1. L10 MnAl, Au substituting for Mn, on 1 of 16 sublattice sites: PBEsol (remark: doubtful) net spin moment of the cell 33.05 μB
2. Mg3Zn4O7 [C2/m, no. 12], neutral O vacancy (next to 6 Zn), cell size N_atoms = 28: DD-RSH-CAM computed widest gap near the Fermi level 3.645 eV, computed gap between filled and empty levels 3.645 eV
3. D019 Fe3Ga [P6_3/mmc, no. 194], Mn substituting for Fe, on 1 of 18 sublattice sites: r2SCAN (remark: doubtful: the cells may differ in a second way, such as a distortion that only some of them made, so their differences needn't come from the stated change) substitution energy -0.09 eV
4. BaMg2MnSe4 [Cmcm, no. 63], neutral Kr interstitial defect, cell size N_atoms = 32: r2SCAN largest shift of a host atom 1.608 Å
5. Sr2N2Cl [C2/c]: PET-OMat-S (machine-learned potential) (remark: without LO-TO splitting) highest zone-center phonon frequency 1229 cm-1
6. Pt3PdS8 [R-3m, no. 166], two-dimensional crystal, 2-layer-thick film: rev-vdW-DF2 cleavage energy 0.32 J/m2
7. SrMgPd [Pnma, no. 62]: r2SCAN volume 24.9 Å³/atom
8. Li4UO5(1 1 0) [I4/m, no. 87], t_film = 14.2 Å: r2SCAN+SOC computed smallest direct gap 2.066 eV
9. Au5In [P4/mmm, no. 123], Ni substituting for Au (next to 9 Au and 1 In), on 1 of 20 sublattice sites: mBEEF density of states within about 0.4 eV of the Fermi level 0.371 states/eV per atom
10. orthorhombic MnNiGe [Pnma, no. 62], neutral Ni vacancy, cell size N_atoms = 24: HSE06 density of states within about 0.4 eV of the Fermi level 0.347 states/eV per atom, spin polarisation near the Fermi level -8.97 %, net spin moment of the cell 29.23 μB, largest spin moment on one atom 4.103 μB
11. CaLaRh2 [P4/mmm, no. 123], neutral Rh vacancy, cell size N_atoms = 32: r2SCAN+SOC density of states within about 0.4 eV of the Fermi level 0.430 states/eV per atom
12. Ti5Si(10-10) [R32, no. 155], t_film = 7.2 Å: BEEF-vdW (remark: doubtful: it includes the strain energy of another functional's geometry) surface energy 2.08 J/m2